Task: estimate the optB86b-vdW result for Mo2WB6 in R-3m (remark: doubtful: the cell and its end members may not have kept one structure).
Answer: excess enthalpy over a mechanical mixture of P6/mmm MoB2 and P6/mmm WB2 -12.54 meV per atom